Simulation summary

Task: estimate the ωB97M-V/SMD//B3LYP-D4 result for Ga silicate Ga-O scission by OH⁻ (Ga(OH)2(H2O)-OSi(OH)3 cluster, aqueous phase) (1 M etchant, +3 explicit H2O, hydrolytic cleavage) (remark: this method missed its lab check; the change with temperature is unreliable; the metal has fewer neighbors than in many solids, so may react far more easily than its film; the metal may hold too few waters; ωB97M-V's barriers on metals are below measured ones; forms with a further bridge, which can be much lower, were left out).
Answer: ΔG‡(80 °C, largest rise from reactants or any earlier minimum) 68.0 kJ/mol and log10 of the Eyring rate constant per bond (s⁻¹) at 80 °C and 1 M etchant 2.8

Task: estimate the TASK result for O vacancy in the vicinity of the a-SiO2/a-Al2O3 interface (site in the amorphous Al2O3 film, 2.6 Å off interface 1, CN = 3 (Al)) (remark: one site in one model; the same calculation in HSE06 missed its lab check).
Answer: Fermi level above the amorphous Al2O3 VBM at which charge states +1 and 0 have equal formation energy 3.44 eV

Task: estimate the LAK on r2SCAN geometries result for an In atom (bonded to 5 O; 3.82 Å from the defect) at an O vacancy holding one H (charge -1; as H on metal; the missing O was bonded to 2 In and 2 Zn; nearest metals Zn at 1.8 Å, In at 2.0 Å, Zn at 2.3 Å, In at 2.7 Å and In at 3.7 Å) in amorphous mixed oxide of indium, gallium and zinc in the atomic proportions 5:1:6 (remark: such values missed their lab check, which had only other elements; a learned potential made the glass; it may ionize in a larger cell; metals trap two of the electrons, and in HSE06 such forms are almost never as stable as charge +1).
Answer: C_Q(¹¹⁵In) 206 MHz

Task: estimate the HSE06 on r2SCAN geometries result for a Ga atom (bonded to 5 O at 1.84 to 2.10 Å) in amorphous mixed oxide of indium, gallium and zinc in the atomic proportions 3:1:2 (pristine, quenched model 2) (remark: such values missed their lab check; a learned potential made the glass).
Answer: ⁷¹Ga NMR quadrupolar coupling parameter C_Q 12.6 MHz

Q: What does PBEsol give for Sc/Mo co-substituted Pca2₁ ZrO2 (Sc on 6.25% of cation sites, Mo on 3.12% of cation sites) (unstressed, one Zr29Sc2MoO64 special quasi-random structure, single-domain, long axis labelled 1, positive 3 along the polarization relative to the fluorite parent phase) (remark: not checked against measurements)?
A: The d33 is -2.8 pm/V, the d31 is -4.4 pm/V, the d32 is -3.2 pm/V, the d15 is -4.2 pm/V, the d24 is 9.9 pm/V and the thin-film piezoelectric coefficient d33,f along c, substrate-clamped is -5.04 pm/V.

Q: What does r²SCAN give for (Mg, Ta) co-doped layered hexagonal AlN with 33.3% Mg and 16.7% Ta on the cation sites, layers held flat (σ = 0, single SQS configuration, Al24Mg16Ta8N48) (remark: not checked against measurements)?
A: The unit-cell dimension a is 3.454 Å and the cell length c is 4.243 Å.

Task: estimate the rev-vdW-DF2//r2SCAN+rVV10 result for AlHMe2 adsorbed on α-cristobalite SiO2(101) with 2.4 OSiMe3 and 2.4 OH per nm² (molecular adsorption, coverage 0.61 nm⁻²) (remark: not checked against measurements; distant slab atoms move, so it may depend on the cell's size; one of several forms of this termination; counts from the monomer, though the vapour can be largely dimers).
Answer: ΔE_ads (negative means binding) -0.99 eV

Task: estimate the r²SCAN result for a free-standing (100) slab, 1.91 nm thick, of titanium nitride TiN (Fm-3m, cubic) (9 monolayers, 300 K, transport along [011]) (remark: not checked against measurements).
Answer: width-normalized ballistic conductance at ΔEF = -0.2 eV 26.9 G₀/nm, width-normalized ballistic conductance at ΔEF = -0.1 eV 28.8 G₀/nm, width-normalized ballistic conductance at ΔEF = +0.1 eV 30.3 G₀/nm and width-normalized ballistic conductance at ΔEF = +0.2 eV 31.7 G₀/nm

Task: estimate the rev-vdW-DF2 result for CHCHCHCHCH adsorbed on Ru(10-11).
Answer: net charge of the adsorbed species by Bader analysis -0.93 e, Δφ on adsorption at 0.93 nm² per adsorbate -0.77 eV and ω_max of the adsorbate (harmonic) 3006 cm^-1

Task: estimate the HSE06-D3(BJ)//r2SCAN+rVV10 result for the reaction SiH4(g) → SiH3* + H* (dissociative adsorption; SiH3 goes to the C atom and H to the Si atom) at an atom of a step's edge and a top atom bonded to it (bare Si and bare C) on H-covered 4H-SiC(000-1) with bilayer steps, apart from the reacting sites (2.62 nm² surface cell) (remark: not checked against measurements).
Answer: pre-reaction adsorption energy, negative when bound -0.48 eV and reaction energy relative to the separated reactants -3.30 eV

Q: What does LAK + Boltzmann transport give for L12 Al3Zr(111) roughened by 0.5 monolayer of its own atoms on random lattice sites (configurational average (2 samples), supercell area A = 116 Å²) (remark: the same calculation in r2SCAN missed its lab check on pure metals; a wider cell would probably scatter more)?
A: The drift-momentum loss fraction 1 − p on electron scattering (specular = 0) is 0.607 and the one surface's contribution to (ρ − ρ0)d in a thick film is 10.67 μΩ cm nm.

Q: What does LC-ωPBE-D3(BJ)/SMD//B3LYP-D4 with no outer waters and a literature proton hydration energy give for the aqueous half-reaction [NiF3(H2O)3] + e⁻ ⇌ [NiF3(H2O)3]⁻ (remark: the same calculation in ωB97M-V/SMD missed its lab check; the method's mean absolute error on like measurements is 0.44 V)?
A: The standard potential E° vs. SHE is 1.80 V.

Task: estimate the PBEsol ΔSCF on HSE06 geometries result for an N atom (bonded to 1 H at 1.02 Å and 2 Si at 1.75 to 1.76 Å; 0.5 Å into the Si from the interface) in a stack of Si3N4/Si(001) interface (remark: atoms' shifts narrowly missed their lab check; one small model of the interface; includes this model's interface dipole).
Answer: N 1s chemical shift from the average binding energy in the bulk-like region of the amorphous Si3N4 -0.02 eV, initial-state N 1s CLS (vs. a-Si3N4 interior average) 0.31 eV and final-state screening component of the N 1s XPS shift from the mean line in the bulk-like region of the amorphous Si3N4 -0.33 eV

Q: What does RPBE on rescaled r2SCAN cells give for Ti38B25N37 in the amorphous state (equal spin-up and spin-down densities imposed) (remark: not checked against measurements; a learned potential made the glass)?
A: The volumetric mass density is 4.14 g/cc.

Q: What does r2SCAN on r2SCAN+rVV10 geometries give for O in place of N at the 180° domain wall on (11-20) in wurtzite AlN (the armchair inversion boundary, charge +1, one defect per 107 Å² of wall) (remark: not checked against measurements; uncorrected for its images' field, which can attract the wall)?
A: The defect-to-DW binding energy (positive means attraction) is 0.108 eV and the magnitude of the energy change of the defect from one domain to the other is 0.000 eV.

Task: estimate the r2SCAN+rVV10 result for the reaction [C2H5O]* + HfCl4 → Cl* + [C2H5O]HfCl3 at a full inhibitor layer of ethanol (bound by EtOH + OH* → C2H5O* + H2O; 5.6 per nm²), less one molecule per cell, on Cu2O(100) with 5.6 bridging OH/nm² (model of native copper oxide) (1.43 nm² supercell) (remark: not checked against measurements; in the adsorbed product the ligand only bridges to the surface; other bonds change too).
Answer: reaction energy with the products still adsorbed, referenced to the separated reactants -0.70 eV